Formula & Case & Method & Remark & Lower principal strain of the bottom electrode to fit the film (positive if tensile) [%] & Higher principal strain of the bottom electrode to fit the film (positive if tensile) [%] & Lower principal strain of the top electrode to fit the film (positive if tensile) [%] & Higher principal strain of the top electrode to fit the film (positive if tensile) [%] \\
\hline
wurtzite Al$_{0.67}$Sc$_{0.33}$N(0001) grown on Pt(111) and capped with W(110), under short-circuit conditions & 8 cation planes thick, ordered alloy with zigzag chains of the rarer cation, fcc Pt and bcc W strained to fit the film, abrupt single-domain model & r2SCAN+rVV10 & not checked against measurements & 1.3 & 1.8 & -4.7 & 3.2 \\